{"compound": "C18H12AgS12", "space_group": "P-1, #2", "method": "optB86b-vdW", "remark": "doubtful: it includes the strain energy of another functional's geometry", "formation energy [eV/atom]": 0.06}